First-principles data

[DFT (LDA)] antifluorite Li2S in Fm-3m: calculated band-gap energy = 3.15 eV